First-principles data

We ran DFT-r2SCAN on orthorhombic zirconium pyrophosphate (ZrP₂O₇) [Pnnm] and found that its r2SCAN electronic dielectric constant is 2.68.
We ran r2SCAN+rVV10 on tetragonal ZrAsTe [P4/nmm] and found that its bulk modulus is 80 GPa.
When a (010) slab of monoclinic Ta₂VS₆ [Cm] is calculated with r2SCAN+rVV10, the surface energy is 1.7 J/m2.
We ran DFT-r2SCAN on trigonal Ba₃FeTa₂O₉ [P-3m1] and found that its magnetic moment per atom is 0.0 μB per atom.